{"formula": "L12 PtPd3", "sg": "Pm-3m", "xc": "DFT-PBEsol", "mixing enthalpy (reference states: Pd and Pt, both in space group Fm-3m) [meV atom⁻¹]": -18.71}